Calculated properties

DFT (r2SCAN) predicts that cristobalite-type phosphorus oxynitride in I2₁2₁2₁, No. 24 has a B0 of 58 GPa. Experimentally, PON (cristobalite-type, I-42d) has a bulk modulus of 59.8 GPa (single crystal, 298 K, fourth-order Birch-Murnaghan fit to 55 GPa, single-crystal X-ray diffraction). DFT (r2SCAN) gives elpasolite Cs₂KCrF₆ a B0 of 41 GPa. DFT (r2SCAN) gives CuP2Se in C2/m a calculated direct band gap of 0.11 eV. DFT (r2SCAN) gives Ra2AuP in Fm-3m a shear modulus of 22 GPa and a Young modulus of 56 GPa. hybrid DFT (HSE06) gives palladium diphosphide in C2/c, No. 15 a calculated bandgap of 0.97 eV. Experimentally, it has a band gap of 0.65 eV. r2SCAN, for the best-conducting or the mean polarisation predicts that Tm2HfN3 in Immm has a lowest plasmon energy (best-conducting or mean polarization) of 2.19 eV. r2SCAN+U gives Ti₂V₃O₁₀ in Pmn2₁, No. 31 (remark: without LO-TO splitting) a maximum zone-center phonon frequency (no LO-TO splitting) of 818 cm-1. r2SCAN-L predicts that BaPdF₄ in I4/mcm, No. 140 (element: F) has a volume dependence of the average ¹⁹F NMR shielding of 2.77 ppm per % and a largest span Ω of the ¹⁹F magnetic shielding tensor of 541 ppm.